Calculated properties

VPd6Au2 (space group C2/m)
functional: MACE-MPA-0 (machine-learned potential)
bulk modulus: 153 GPa

C8H5ClN4 (space group P-1)
functional: DFT-LDA
calculated smallest direct gap: 2.438 eV